DFT results

Calculations on AgHfS4Sc (Imma) (uniaxial strain ∥ [010]: -3%) with PET-OMAD-S (machine-learned potential) yield a V/N of 20.9 Å3/atom.
Calculations on Fe3MnNi12 (P4/mmm) (uniaxial strain ∥ [110]: +0.5%) with CHGNet 0.3.0 (machine-learned potential) yield a V/N of 11.0 Å3/atom.